DFT results

At the r2SCAN level, a (100)-oriented tetragonal MgPt5Pd2 surface in I4/mmm (3.9 Å film) (remark: doubtful) shows a density of states within about 0.2 eV of the Fermi level of 1.168 states/eV per atom.

At the r2SCAN level, the Fe_W defect in hexagonal WRh3 in P63/mmc (1 in 6) shows a substitution energy of 0.54 eV.

According to HSE06, the (101) surface of ZrPd2Zn2 in P4/mbm (10.6 Å film) has a calculated band gap of 0.00 eV.

According to TM, the W_Ti defect in tetragonal CrTi2Ge2 in P4/mbm (1 in 12) has a density of states within about 0.4 eV of the Fermi level of 0.612 states/eV per atom.

At the r2SCAN level, a (110)-oriented Heusler ErAg2In surface (9.7 Å film) shows a net moment of 0.71 μB per atom.

At the PET-OMat-S (machine-learned potential) level, hexagonal Hf3Pt2NiAl3 in P-62m shows an elastic constant C44 of 100.5 GPa, a Poisson's ratio (Hill average) of 0.311, a longitudinal speed of sound in a polycrystal of 4.535 km/s, a transverse speed of sound in a polycrystal of 2.375 km/s and an elastic Debye temperature of 307.7 K.

At the r2SCAN+rVV10 level, orthorhombic Y2IrNi in Amm2 shows a density of states within about 0.2 eV of the Fermi level of 0.603 states/eV per atom and a mean Fermi velocity of 4.059 10⁵ m/s.

At the SG4 level, the (110) surface of Pd2AuSn4 in C2/m (3.7 Å film) shows a work function of 4.26 eV.

At the MACE-MPA-0 (machine-learned potential) level, the Ag_Cu defect (next to 4 Cu, 4 Mg and 4 Pd) in orthorhombic Mg2Pd3Cu3 in Pmmm (1 in 12) shows a substitution energy of -0.06 eV.

At the OFR2 level, Ni2B in I4/mcm shows a density of states within about 0.4 eV of the Fermi level of 0.660 states/eV per atom.

According to MACE-MPA-0 (machine-learned potential), tetragonal Al7RhNi6Ag2 in I-42m (remark: doubtful: the cell and its end members may not have kept one structure) has an energy of mixing from Al4Ni3Ag and Rh4Ni3Ag in the P-4m2 structure of -145.9 meV/atom.

At the rMS-RPBEl level, a (100)-oriented tetragonal NbMoO4 surface in I-4m2 (4.0 Å film) shows a work function of 3.82 eV.